lanthanum cobalt silicide (LaCoSi) (space group P4/nmm) by CHGNet 0.3.0 (machine-learned potential) => V/N 20.0 Å3/atom
As4SSe5 (space group C2/m) by PET-OMat-S (machine-learned potential) => E$_{form}$ -0.06 eV per atom
thallium vanadium nitride (TlVN$_2$) (space group Fd$\bar{3}$m) by SG4 => arithmetic mean of the Voigt and Reuss shear moduli 23.67 GPa, E$_{Hill}$ 66.51 GPa, elastic stiffness coefficient c$_{11}$ 134.9 GPa, elastic stiffness coefficient c$_{12}$ 107.5 GPa, elastic stiffness coefficient c$_{44}$ 34.10 GPa
Al$_3$Y$_3$AgCuZn (space group P$\bar{6}$) by DFT (LDA) => calculated energy gap 0.00 eV